Task: estimate the HSE06@PBE result for a (110) slab of AlLiF₄ (thickness ≈ 9 Å, Cl substituted for the outermost F).
Answer: theoretical band-gap energy 6.78 eV